Calculated properties

| Formula | Symmetry | Case | Theory | Result |
|---|---|---|---|---|
| Ga2PSb | - | (010) film, about 7 Å thick ({11-20} on the underlying hexagonal axes), with Al for the outermost Ga | HSE06 hybrid DFT | calculated energy gap 0.00 eV |
| Zr4Ni7Ge6 | Im-3m | Sb substituting for Ge, 1 in 12 | DFT (PBEsol) | ΔE_sub 0.63 eV |
| Hf3Co2NiSi3 | P3m1 | - | r2SCAN+rVV10 | electronic density of states near the Fermi level (within about 0.4 eV) 0.399 states/eV per atom |
| InAl₂As₃ | Cmc2₁, No. 36 | - | r2SCAN meta-GGA | cell parameter a 12.30 Å; lattice constant b 7.103 Å; c-axis lattice parameter 6.742 Å |